Calculated properties

DFT (PBE) predicts that Zn2SSe [P3m1] (+3% biaxial strain in the (0001) plane, other dimensions held) has an E_strained − E_unstrained of 16.46 meV atom⁻¹ and a ⟨σ∥⟩ (tension positive) of 3.908 GPa. MACE-MPA-0+D3(BJ) (machine-learned potential) predicts that Ga2AlN3 [P3m1] (+3% biaxial strain in the (0001) plane) has an E_strained − E_unstrained of 24.62 meV atom⁻¹ and a ⟨σ∥⟩ (tension positive) of 11.42 GPa. EAM (force field) predicts that NiAgAl3 [P3m1] (+1.2% biaxial strain in the (0001) plane) (remark: doubtful: it relaxed to a cell whose proportions differ from the given one's by over 8%) has an E_strained − E_unstrained of 0.687 meV atom⁻¹ and a ⟨σ∥⟩ (tension positive) of 0.497 GPa. MACE-MPA-0 (machine-learned potential) predicts that NiFe [R-3m] (+1% uniaxial strain along [11-20]) has an E_strained − E_unstrained of 0.561 meV atom⁻¹ and an applied uniaxial stress (σ > 0 for tension) of 1.537 GPa. DFT (PBEsol) predicts that MgCd2ZnO4 [Pm] (+3.6% biaxial strain in the (001) plane) has an E_strained − E_unstrained of 11.00 meV atom⁻¹ and a ⟨σ∥⟩ (tension positive) of 3.819 GPa. GFN1-xTB (tight binding) gives zinc-blende GaN (+0.5% uniaxial strain along [111]) an E_strained − E_unstrained of 0.169 meV atom⁻¹ and an applied uniaxial stress (σ > 0 for tension) of 0.858 GPa. PET-OMat-S (machine-learned potential) predicts that GaAlN2 [Pmn21] (-2.4% uniaxial strain along [100]) has an E_strained − E_unstrained of 6.544 meV atom⁻¹ and an applied uniaxial stress (σ > 0 for tension) of -7.794 GPa. DFT (PBEsol) gives Cd5S2SeTe2 [R3m] (-2.25% uniaxial strain along [0001], other dimensions held) an E_strained − E_unstrained of 3.729 meV atom⁻¹ and an applied uniaxial stress (σ > 0 for tension) of -1.841 GPa.